Calculated properties

* zinc-blende SiC, Ga at the C position, charge +1, 2 unpaired electrons, no free-carrier scattering: HSE06 (partly with r²SCAN force constants) + T-matrix and Boltzmann transport (remark: the same calculation in r2SCAN missed its lab check on dopants that give free carriers; the defect's scattering is probably a little low; leaves out scattering by the defect's spin or reorientation; may not be converged in the phonon mesh; rough, as its electronic state depends on the k-points) k_L (300 K, defect conc. 1e17 cm⁻³) 534 W/(m·K), κ_ph (T = 300 K, n_def = 1 × 10¹⁸ cm⁻³) 491 W/(m·K), κ_ph (T = 300 K, n_def = 1 × 10¹⁹ cm⁻³) 356 W/(m·K), k_ph (300 K, defect conc. 1e20 cm⁻³) 173 W/(m·K)